Q: What does rev-vdW-DF2 give for the reaction SiHCl3* → SiHCl2* + Cl* on Si-terminated NbSi2(10-12) precovered with 7.8 CH3 per nm² (1.53 nm² cell) (remark: the barrier may be too high, as the path starts above the reactants' lowest state; the surface itself rearranges; the layer rearranges into a higher form than its reference, and a lower one may exist; may include a further rebuilding of the surface; the barrier may be too low, as DFT didn't follow the whole path)?
A: The breaking Si-Cl bond distance at the TS is 3.05 Å, the absolute value of the transition-state imaginary frequency, frozen slab is 36 cm⁻¹, the net charge on the adsorbate at the saddle point (Bader partitioning) is -0.92 e and the zero-point energy contribution to the forward activation barrier is -0.06 eV.